{"formula": "one germanium atom migrating via the Si⁰–Si⁺¹–O pathway (entry 10, with a 2.35 Å Si–Si bond and a 135° Si–O–Si angle) at the model A interface between (110) silicon and SiO2 at a strain of +4.2%", "xc": "PET-MAD (a learned potential)", "reaction energy ΔE for the diffusion step [eV]": 0.089, "hopping barrier [eV]": 0.926}